Calculated properties

Formula & Space group & Case & Theory & Remark & Result \\
\hline
RuAl & Pm-3m & [010]-oriented step edge on the aluminum-terminated (100) face, unreconstructed, one layer high, from the vicinal (301) surface with terraces 8.9 Å wide, second lowest-energy edge termination in PBEsol at midway chemical potentials, whose least coordinated atom is Al with 8 neighbours, with 0.5 fewer Al atoms per period than the crystal and its terraces would have & LDA on rescaled PBEsol geometries & the same calculation in r2SCAN+rVV10 missed its lab check & step formation energy per period at chemical potentials midway between the elemental limits 1200 meV; ledge energy per unit length at the centre of the chemical potential window set by the pure elements 405.2 meV/Å; E$_{step}$ per period (Ru-rich, μ_Ru = μ of pure Ru) 886 meV; E$_{step}$ per period (Al-rich, μ_Al = μ of pure Al) 1514 meV \\
Ru & P6$_{3}$/mmc & close-packed ledges of alternating A and B character on the (0001) surface plane, unreconstructed, one layer high, from the vicinal (01-19) surface with terraces 10.5 Å wide, mean of two alternating steps & RPBE on rescaled PBEsol geometries & the same calculation in r2SCAN+rVV10 missed its lab check & step formation energy E$_{step}$ per unit cell along the step 510 meV; step line energy 186.8 meV/Å \\
Ir & Fm-3m & step along [010] on the (100) surface, unreconstructed, one layer high, from the vicinal (501) surface with terraces 9.6 Å wide & PBEsol & the same calculation in r2SCAN+rVV10 missed its lab check & step formation energy E$_{step}$ per unit cell along the step 533 meV; step line energy 138.9 meV/Å \\
Cu & Fm-3m & [010] step on the (100) surface, unreconstructed, one layer high, from the vicinal (401) surface with terraces 7.1 Å wide & PBEsol & the same calculation in r2SCAN+rVV10 missed its lab check & step formation energy E$_{step}$ per unit cell along the step 314 meV; step line energy 88.0 meV/Å \\
CoSi2 & - & open step along [11-2] on the (111) surface, fluorite structure, unreconstructed, terrace ending in a whole Si-Co-Si layer, one layer high, from the vicinal (153) surface with terraces 5.6 Å wide, second lowest-energy edge termination in PBEsol at midway chemical potentials, whose least coordinated atom is Si with 5 neighbours, stoichiometric & PBEsol & the same calculation in r2SCAN+rVV10 missed its lab check & step formation energy E$_{step}$ per unit cell along the step 1901 meV; step line energy 292.1 meV/Å \\